{"formula": "V2Ti3HfN6", "sg": "Pmm2", "xc": "GFN1-xTB (tight binding)", "shear modulus (Hill average) [GPa]": 110.1, "Young's modulus (Hill average) [GPa]": 284.9, "Poisson's ratio (Hill average)": 0.294, "longitudinal speed of sound in a polycrystal [km/s]": 6.785, "transverse speed of sound in a polycrystal [km/s]": 3.668, "elastic Debye temperature [K]": 595.2}
{"formula": "MoWS3O", "sg": "Imma", "xc": "DFT-PBEsol", "density of states within about 0.4 eV of the Fermi level [states/eV per atom]": 0.586}
{"formula": "CuLiO2", "sg": "R-3m", "xc": "DFT-PBEsol", "remark": "not the ground state", "density [g/cm³]": 4.953, "mean distance to the nearest neighbour [Å]": 2.023, "lattice constant a [Å]": 2.901, "lattice constant c [Å]": 14.14, "shortest distance from Cu to another atom [Å]": 1.996}
{"formula": "PtWSe4", "sg": "Pmn21", "xc": "rev-vdW-DF2", "formation energy [eV per atom]": -0.2}
{"formula": "VTaSe5", "sg": "I4mm", "case": "P = 3 GPa", "xc": "DFT-PBEsol", "density of states within about 0.2 eV of the Fermi level [states/eV per atom]": 0.650, "largest spin moment on one atom [μB]": 0.000}
{"formula": "SnZnBr6", "case": "2D form", "xc": "DFT-r2SCAN", "electron affinity [eV]": 4.9}
{"formula": "vacancy-ordered double perovskite Cs2TeCl6", "xc": "DFT-PBEsol", "lattice constant a [Å]": 10.44, "density [g/cm³]": 3.538, "mean distance to the nearest neighbour [Å]": 2.800, "shortest distance from Cs to its first shell of neighbours [Å]": 3.692, "longest distance from Cs to its first shell of neighbours [Å]": 3.692, "expt.": "a = 10.45 Å (J1_1 (K2PtCl6 type)), density 3.5 g/cm³"}
{"formula": "Ti2WHfO8", "sg": "Cmmm", "case": "-3% strain along [100], no Poisson relaxation", "xc": "DFT-r2SCAN", "mean distance to the nearest neighbour [Å]": 1.958, "shortest distance from O to its first shell of neighbours [Å]": 1.937, "longest distance from O to its first shell of neighbours [Å]": 2.092}